DFT results

We ran r2SCAN+U on NiV4(PO4)6 (#2) and found that its ΔH_f is -2.38 eV/atom.
We ran r²SCAN on zirconium zinc silicide (Zr4ZnSi) (#124) and found that its ΔH_f is -0.50 eV/atom.
When Ca3UO6 (phase not stated) is measured, the formation enthalpy is -3305.4 kJ/mol (298.15 K, solution calorimetry). When calcium uranium oxide (Ca3UO6) (#148) is calculated with HSE06, the ΔH_f is -3.30 eV/atom.
We ran HSE06 on Sb3S4Cl (C2/m) and found that its ΔH_f is -0.34 eV/atom.
When cesium tin telluride (CsSn6Te8) (#147) is calculated with r2SCAN+rVV10, the ΔH_f is -0.37 eV/atom.
When LaCoAl4 intermetallic (#51) is calculated with r²SCAN, the ΔH_f is -0.50 eV/atom.
We ran r2SCAN+rVV10 on Sn(OH)Cl (#12) and found that its ΔH_f is -1.22 eV/atom.
We ran r²SCAN on manganese germanide (Mn2Ge) (#194) and found that its ΔH_f is -0.15 eV/atom.
When La2Pt4Ga3 intermetallic (#64) is calculated with r²SCAN, the ΔH_f is -1.05 eV/atom.
We ran r2SCAN+rVV10 on parkerite-type Rh3Bi2S2 and found that its ΔH_f is -0.43 eV/atom.
We ran r²SCAN on calcium palladium telluride (CaPd4Te2) (#136) and found that its ΔH_f is -0.68 eV/atom.
We ran HSEsol on ScInS3 (Cmc21) and found that its ΔH_f is -1.40 eV/atom.
When Cu2ZnSiSe2S2 (#1) is calculated with HSE06, the ΔH_f is -0.62 eV/atom.
When calcium niobium oxide (CaNb3O6) (#71) is calculated with r²SCAN, the ΔH_f is -2.88 eV/atom.
We ran r2SCAN+rVV10 on freieslebenite AgPbSbS3 and found that its ΔH_f is -0.40 eV/atom.
When TiSiO3 (#12) is calculated with r2SCAN+U+rVV10, the ΔH_f is -2.89 eV/atom.